At the ωB97M-V//ωB97X-D3(BJ) level, the gas-phase dissociation SnMe(vinyl)⁺ → SnMe⁺ + C2H3 (remark: not checked against measurements) shows a dissociation energy at 0 K of 1.81 eV. According to HSE06 ΔSCF on r2SCAN geometries, an O atom (of a hydroxyl; neighbours Zn at 2.08 Å (which has 5 O), In at 2.29 Å (4 O); H at 0.967 Å; 0.97 Å from the defect) at interstitial H (charge -1; as a hydroxyl; nearest metals Zn at 2.5 Å, In at 2.7 Å, Ga at 2.7 Å, Ga at 2.9 Å and Ga at 3.0 Å) in amorphous In-Ga-Zn-O (In:Ga:Zn = 2:1:2) (remark: a learned potential made the glass; it may ionize in a larger cell; metals trap two of the electrons, and in HSE06 such forms are almost never as stable as charge +1; includes a lasting rearrangement of the glass; without the cell's charged background, about 0.2 eV higher per unit of positive charge) has a core-level O 1s binding-energy shift (relative to its element's mean in the defect-free film) of 0.67 eV. At the r2SCAN+rVV10//rev-vdW-DF2 level, adsorbed Al(C2H5)2I on the Al-terminated γ-TiAl(110) surface (remark: the same calculation in rev-vdW-DF2 missed its lab check; some starts fell apart, so it may be short-lived; the slab's lower magnetic state isn't used) shows an adsorption energy (negative if bound) of -1.63 eV and a formation energy (against Al(s), CH4(g), HI(g) and H2(g)) of 0.47 eV. At the r2SCAN+rVV10 level, the etch step (*O)2SiF2 + HF(g) → (*O)SiF3 + *OH (HF breaking the Si-O back bond, with a neighbouring group of the surface as the proton's relay; once the site has reacted with 1 HF) on a-SiO2 slab carrying 1.4 free OH per nm² of surface (at the Si that starts bonded to F at 1.58, F at 1.58, O at 1.59 and O at 1.60 Å, whose 1.60 Å bond breaks, 1.45 nm² cell) (remark: one patch of a glass that a learned potential made; one site of one small amorphous model; the surface is metastable, as it has a lower form) shows a zero-point correction to the adsorption energy before reaction of 0.08 eV. At the PBEsol ΔSCF on r2SCAN+rVV10 geometries level, a C atom (in C7H20NSi, which has no bond to the surface; bonded to 3 H and C; one of 2 alike) of reacted SiMe3(NEt2) (turned into C7H20NSi (with H from the slab, with no bond to the surface)) on Ru(0001) with 1 ML of H in fcc sites (coverage 0.99 per nm²) (remark: its lab check passed, but had no case like this; other products may be lower; the hole is probably overscreened in this small cell; a charge-transfer final state, so the main line may lie higher) shows a core-level C 1s binding energy (from the Fermi level, calibrated to one measured line) of 286.12 eV. At the transition-state theory on optB88-vdW//r2SCAN+rVV10 level, the reaction O-[C4H12NSi]* + Hf(MeCp)2Me(OMe) → O-Hf(MeCp)2(OMe)* + [C4H12NSi]Me (Hf(MeCp)2Me(OMe) = methoxo(methyl)bis(methylcyclopentadienyl)hafnium) at a full inhibitor layer of bis(dimethylamino)dimethylsilane (bound by SiMe2(NMe2)2 + H* → SiC4H12N* + C2H7N; 1.7 per nm²) on non-crystalline HfO2 with 6.7 surface OH groups per square nanometer (1.19 nm² cell, gas at 10 Pa) (remark: not checked against measurements; from a constrained structure, not a true saddle; one patch of a glass that a learned potential made; other bonds change too; the final products' energy is unknown; with estimated vibrations) shows a log10 of the net rate per site in s⁻¹, ignoring competing reactions (150 °C) of -39.8, a log10 of the net rate per site in s⁻¹, ignoring competing reactions (250 °C) of -33.0 and a log10 of the net rate per site in s⁻¹, ignoring competing reactions (350 °C) of -28.3. At the LAK + Boltzmann transport with a constant mean free path level, LaNiBN [P4/nmm] (r2SCAN structure) (remark: the same calculation in r2SCAN missed its lab check) shows an ordinary weak-field Hall coefficient at 295 K (negative if electron-like) (field along a) of -2.59 ×10⁻¹⁰ m³/C, an ordinary weak-field Hall coefficient at 295 K (negative if electron-like) (field along c) of -0.040 ×10⁻¹⁰ m³/C and an ordinary weak-field Hall coefficient at 295 K (negative if electron-like) (averaged over directions) of -1.74 ×10⁻¹⁰ m³/C. At the r2SCAN+rVV10 level, lithium- and silicon-codoped wurtzite GaN, with 2.08% and 4.17% of cation sites occupied, respectively (stress-free, one quasi-random Ga45Si2LiN48 cell) shows a mean Born effective charge of N (perpendicular to c) of -2.62 e and a mean Born effective charge of N (along c) of -2.75 e. According to r2SCAN with spin–orbit coupling + Boltzmann transport with a constant mean free path, beta-Ni3Sb [Fm-3m] (r2SCAN structure) (remark: not checked against measurements; the lattice has imaginary phonons at 295 K in one or more functionals) has a transverse orbital magnetoresistance Δρ/ρ (averaged over three axes, with field times mean free path at 100 T nm) of 0.39 %, a transverse orbital magnetoresistance Δρ/ρ (averaged over three axes, with field times mean free path at 1000 T nm) of 12 %, a longitudinal orbital magnetoresistance Δρ/ρ (averaged over three axes, with field times mean free path at 100 T nm) of 0.28 % and a longitudinal orbital magnetoresistance Δρ/ρ (averaged over three axes, with field times mean free path at 1000 T nm) of 8.3 %. At the LC-ωPBE-D3(BJ)/SMD//B3LYP-D4 with no outer waters level, the aqueous conversion of [RuO(OH)4] (distorted square pyramidal, singlet) to [RuO2(OH)2(H2O)] (trigonal bipyramidal, triplet) (balanced by liquid water) (remark: not checked against measurements) shows a standard Gibbs energy change at 25 °C of 19.2 kJ/mol. According to r2SCAN+rVV10, wurtzite Zn0.67Mg0.33O with Sn on 2.08% of the cation sites and compensating vacancies on 2.08% of the cation sites (stress-free, one quasi-random Zn30Mg16SnO48 cell) (remark: this method missed its lab check) has an optical permittivity perpendicular to c of 3.67 and an optical permittivity along c of 3.76. According to LAK on r2SCAN geometries, an O atom (bonded to 4 In at 2.09 to 2.40 Å) (the lower in coupling of 2 such) in a-InZnO (In:Zn = 5:1) (defect-free, quenched sample 2) (remark: such values missed their lab check; a learned potential made the glass; the sign means little, as η is near 1) has a quadrupole coupling C_Q of ¹⁷O of -2.51 MHz. At the HSE06 level, Hf0.5Zr0.5O2:(Gd,Ta) in the polar Pca2₁ phase, on 3.12% and 3.12% of cation sites respectively (stress-free, one quasi-random Hf15Zr15GdTaO64 cell, single domain, axis 1 the long one and 3 along the polarization as counted from fluorite) (remark: not checked against measurements) shows a piezoelectric constant e33 of -1.41 C/m², a piezoelectric constant e31 of -2.11 C/m², a piezoelectric constant e32 of -1.62 C/m², a piezoelectric constant e15 of -0.34 C/m² and a piezoelectric constant e24 of 0.60 C/m². At the RPBE level, Sn at the Mo(110)/TiN(111) coincidence interface with Ti-terminated TiN (one solute atom per 0.98 nm², matched at 14:13 surface cells, rotated by 0.8°, TiN strained by 0.2% and -2.7%) (remark: not checked against measurements; an idealized interface, with no sites tried inside the TiN) shows a segregation energy from a substitutional site in bulk Mo (negative if bound) (most stable site) of -0.71 eV. At the PBEsol on rescaled r2SCAN geometries level, cleavage on the (110) plane of lead sulfide (PbS) [Fm-3m, #225] (with a stepped cut in a cell of 5.98 × 8.45 Å) (remark: not checked against measurements; may depend on the slab's thickness) shows a relaxed work of separation (both faces together, for the lowest structure found in r2SCAN) of 0.737 J/m². At the LDA level, wurtzite-type Al0.67Sc0.33N with boron substituted on 16.7% of the cation sites ((0001) film at +1% biaxial strain, one quasi-random Al24Sc16B8N48 cell, single domain) (remark: not checked against measurements) shows an elastic constant C11 of 258 GPa, an elastic constant C12 of 140 GPa, an elastic constant C13 of 123 GPa, an elastic constant C33 of 167 GPa and an elastic constant C44 of 99 GPa.